DFT results

Task: estimate the r2SCAN+rVV10 result for cation-codoped polar orthorhombic Hf₀.₅Zr₀.₅O₂ containing Y (12.5% of cation sites) and W (6.25% of cation sites) (fully relaxed, single Hf₁₃Zr₁₃Y₄W₂O₆₄ SQS).
Answer: ECN of W 5.5, mean bond length around W 1.930 Å, ECN of O 3.2 and mean bond length around O 2.122 Å